ScAg₂Ga [P6₃/mmc, hexagonal] by r2SCAN -> imaginary part of the interband dielectric function at 3 eV 12, imaginary part of the interband dielectric function at 5 eV 6.5